{"formula": "Lu2InSi2", "sg": "Pbam", "case": "(210) surface", "xc": "DFT (r2SCAN)", "surface energy per unit area [J m-2]": 1.01}
{"formula": "(1-11) NaMgAl6Te10 surface", "sg": "P1", "xc": "r2SCAN+rVV10", "remark": "may be polar", "surface energy per unit area [J m-2]": 0.43}
{"formula": "tetragonal TlInTe2", "sg": "I4/mcm", "case": "(310) surface", "xc": "DFT (r2SCAN)", "surface energy per unit area [J m-2]": 0.24}
{"formula": "(100) Hg4BeSe5 surface", "sg": "I-4", "xc": "DFT (r2SCAN)", "surface energy per unit area [J m-2]": 0.20}